DFT results

[r2SCAN+rVV10] Pca2_1 Hf₀.₅Zr₀.₅O₂ (001) slab in vacuum (6 cation layers), alternating hafnium and zirconium planes, polar c axis, 2 NH₃ taken up for every 26 Å² of each face, faces designated by the polarization as cut (remark: not checked against measurements; the film left that phase as it relaxed, and what it became depends on the search): excess stress per face perpendicular to the cell's 5.04 Å edge (positive if tensile) = -3.46 N/m, magnitude of the shear excess stress per face along the cell's 5.04 Å edge = 0.02 N/m